Within DFT (LDA), Cd2SeTe (P-4m2) is found to have an electron band mass of 0.04 m₀.

Within DFT-PBEsol, rhombohedral KUF6 (R-3) (remark: without LO-TO splitting) is found to have a top zone-centre optical mode of 594 1/cm.

Within DFT-HSE06, Pb2IrO4 (I4/mmm) is found to have a density of electronic states g(E) within roughly 0.2 eV on either side of the Fermi level of 0.237 states/eV per atom.

cubic Rb3CoH6 (Fm-3m) was studied in PET-OMat-S (machine-learned potential), where its bulk modulus equals 22 GPa.

Within DFT-r2SCAN, orthorhombic Cd2HgS3 (Imm2) is found to have a calculated bandgap of 0.89 eV.

Within DFT-PBEsol, rhombohedral Hf2TaCo9 (R-3m) is found to have an average volume per atom of 12.1 Å³/atom.

tetragonal CaSc2Pt3 (P4/mmm) (uniaxial strain ∥ [001]: +3%) was studied in DFT-PBEsol, where its average volume per atom equals 18.6 Å³/atom.

orthorhombic SrPdSn2 (Pnma) was studied in DFT-PBEsol, where its formation enthalpy equals -0.67 eV atom⁻¹.

Within DFT-r2SCAN, Mg4SSe3 (Amm2) is found to have a hole effective mass mh* harmonically averaged over directions of 0.608 m₀.

Within DFT-r2SCAN, monoclinic Ba4SnGeBi4 (Cm) (+1.2% biaxial strain parallel to (010)) is found to have an E(ε) − E(0) of 1.588 meV per atom and a mean biaxial stress (tension positive) of 0.623 GPa.

Pt2Se3 (R-3m) (-2% biaxial strain in the (0001) plane) was studied in BEEF-vdW, where its average volume per atom equals 21.8 Å³/atom.

monoclinic Ga2Al3O8 (C2/m) was studied in MACE-MPA-0 (machine-learned potential) (remark: without LO-TO splitting), where its top zone-centre optical mode equals 705 1/cm.

Within rev-vdW-DF2, monoclinic Ta2WSnS8 (Cm) (external pressure of 4 GPa) is found to have an average volume per atom of 18.5 Å³/atom.

Within rVV10, C3H9ClSi (P21/m) (+3.6% shear strain between [001] and [010]) (remark: doubtful) is found to have a hole effective mass mh* harmonically averaged over directions of 1.948 m₀.

perovskite KZnF3 (Pm-3m) was studied in DFT-PBEsol, where its formation enthalpy equals -2.56 eV atom⁻¹.

HfZrMn4 (F-43m) (spins up-up-down-down) was studied in DFT-r2SCAN, where its calculated bandgap equals 0.00 eV.

4H-GeC was studied in LMBJ, where its hole effective mass mh* harmonically averaged over directions equals 0.489 m₀.

tetragonal LiMgAu8Zn2Ga4 (I4/mmm) was studied in MACE-MPA-0 (machine-learned potential), where its lowest zone-centre optic mode frequency (negative when imaginary) equals 18.82 1/cm.

Within optB88-vdW, orthorhombic RePd5 (Cmmm) is found to have a density of electronic states g(E) within roughly 0.2 eV on either side of the Fermi level of 0.941 states/eV per atom.

Within rVV10, tetragonal CO2 (P42/mnm) (external pressure of 4 GPa) is found to have a lowest zone-centre optic mode frequency (negative when imaginary) of 144.2 1/cm.

Within BEEF-vdW, PrAgAl3 (I4mm) (-0.75% biaxial strain in the (100) plane) is found to have a magnetic moment of 0.47 Bohr magnetons per atom.

Within EAM (force field), sigma-phase Ta2Al (-1.2% biaxial strain parallel to (001)) is found to have an average volume per atom of 17.9 Å³/atom.

Y2ZnHfO6 (C2/m) was studied in HSE06+BSE, where its binding energy Eb of the lowest-energy direct exciton equals 0.506 eV, its lowest optically allowed excitonic transition energy equals 5.199 eV and its index of refraction n at a wavelength of 589 nm accounting for electron-hole attraction equals 2.062.

Within WC, orthorhombic Ru7Pt (Fmm2) is found to have a calculated bandgap of 0.00 eV.

Within optB88-vdW, C8H18N2Se4 (C2/m) (on the lattice of C8H18N2S4) is found to have an electron band mass of 1.41 m₀.

rhombohedral Gd2Rh3Al (R-3m) (external pressure of 7.5 GPa) was studied in DFT-HSE06, where its average volume per atom equals 17.1 Å³/atom.

Within GAM, monoclinic SrPbCu4O6 (C2/m) (uniaxial strain ∥ [100]: -4.5%) is found to have a calculated bandgap of 0.00 eV.

Within r²SCAN+D3(BJ), tetragonal ordered Al0.5Ga0.5Te (P4/nmm) (remark: doubtful: the k-mesh, or the interpolation on it, may be too coarse) is found to have a density of electronic states g(E) within roughly 0.2 eV on either side of the Fermi level of 0.408 states/eV per atom.

stolzite (PbWO4) (uniaxially strained by +1% along [001], zero transverse strain) was studied in SevenNet-l3i5 (machine-learned potential), where its E(ε) − E(0) equals 0.409 meV per atom and its uniaxial stress σ (positive in tension) equals 0.820 GPa.

Within DFT (LDA), LiLuNiSn (F-43m) is found to have a hole effective mass mh* harmonically averaged over directions of 0.290 m₀.

orthorhombic Ta4ReWMnFe (Pmm2) was studied in DFT-r2SCAN (remark: doubtful), where its average volume per atom equals 15.5 Å³/atom.

Within TM, orthorhombic Cu2CdSnSe4 (Amm2) (remark: doubtful: it includes the strain energy of another functional's geometry) is found to have an energy relative to the I-42m ordering of 48.88 meV per atom.